DFT results

With a calculation of effective masses (r2SCAN on HSE06's structure, without spin-orbit coupling), we obtain for ilmenite magnesium metastannate a minimum eigenvalue of the hole effective-mass tensor of 2.37 m_0, a m_h* along the heaviest direction of 3.39 m_0, a splitting between the top two valence bands at the VBM of 0.17 eV, a smallest vertical gap to the next band up among states near the conduction band edge of 3.25 eV and a minimum VB1–VB2 splitting over states near the VBM of 0.00 eV.

With a calculation of effective masses (r2SCAN on HSE06's structure, without spin-orbit coupling), we obtain for chalcopyrite zinc silicon arsenide a minimum eigenvalue of the hole effective-mass tensor of 0.27 m_0, a m_h* along the heaviest direction of 0.41 m_0, a splitting between the top two valence bands at the VBM of 0.15 eV, a smallest vertical gap to the next band up among states near the conduction band edge of 0.16 eV and a minimum VB1–VB2 splitting over states near the VBM of 0.08 eV.

Calculations on AlZnSbSe in Pmn21 with a calculation of effective masses (r2SCAN on HSE06's structure, without spin-orbit coupling) yield a minimum eigenvalue of the hole effective-mass tensor of 0.13 m_0, a m_h* along the heaviest direction of 11.7 m_0, a splitting between the top two valence bands at the VBM of 1.04 eV, a smallest vertical gap to the next band up among states near the conduction band edge of 0.49 eV, a minimum VB1–VB2 splitting over states near the VBM of 0.47 eV and a mean m* of the heavier charge carrier (r²SCAN) of 0.33 m_0.

With a calculation of effective masses (r2SCAN on HSE06+D3's structure, without spin-orbit coupling), we obtain for aluminum iodide (AlI3) in R-3 a minimum eigenvalue of the hole effective-mass tensor of 1.08 m_0, a m_h* along the heaviest direction of 2.48 m_0, a splitting between the top two valence bands at the VBM of 0.10 eV, a smallest vertical gap to the next band up among states near the conduction band edge of 1.30 eV, a minimum VB1–VB2 splitting over states near the VBM of 0.00 eV and a mean m* of the heavier charge carrier (r²SCAN) of 1.33 m_0.

Calculations on SnCaN2 in I-42d with a calculation of effective masses (r2SCAN on HSE06's structure, without spin-orbit coupling) yield a minimum eigenvalue of the hole effective-mass tensor of 0.60 m_0, a m_h* along the heaviest direction of 3.56 m_0, a splitting between the top two valence bands at the VBM of 0.49 eV, a smallest vertical gap to the next band up among states near the conduction band edge of 2.67 eV and a minimum VB1–VB2 splitting over states near the VBM of 0.39 eV.

With a calculation of effective masses (r2SCAN on HSE06's structure, without spin-orbit coupling), we obtain for double perovskite barium indium tantalate a minimum eigenvalue of the hole effective-mass tensor of 2.13 m_0, a m_h* along the heaviest direction of 2.13 m_0, a splitting between the top two valence bands at the VBM of 0.00 eV, a smallest vertical gap to the next band up among states near the conduction band edge of 0.00 eV, a minimum VB1–VB2 splitting over states near the VBM of 0.00 eV and an absolute CBM offset between spin channels of 0.00 eV.

With a calculation of effective masses (r2SCAN on HSE06's structure, without spin-orbit coupling), we obtain for ZnMgO2 in P4/mmm a minimum eigenvalue of the hole effective-mass tensor of 0.49 m_0, a m_h* along the heaviest direction of 1.66 m_0, a splitting between the top two valence bands at the VBM of 0.14 eV, a smallest vertical gap to the next band up among states near the conduction band edge of 5.00 eV and a minimum VB1–VB2 splitting over states near the VBM of 0.09 eV.

Calculations on MgGeTeO6 in P312 with a calculation of effective masses (r2SCAN on HSE06's structure, without spin-orbit coupling) yield a minimum eigenvalue of the hole effective-mass tensor of 2.03 m_0, a m_h* along the heaviest direction of 14.13 m_0, a splitting between the top two valence bands at the VBM of 0.56 eV, a smallest vertical gap to the next band up among states near the conduction band edge of 3.20 eV and a minimum VB1–VB2 splitting over states near the VBM of 0.04 eV.